Crystal, Symmetry, measured, Functional, ρ_calc [g/cm3], Energy above the convex hull of competing phases [meV/atom], Cohesive energy Ec [eV atom⁻¹]
rhombohedral CO₂, "R-3c, No. 167", "CO2 (solid, Pa-3): density 1522 kg/m³ (213 K)", r2SCAN meta-GGA, 1.66, 10, 5.79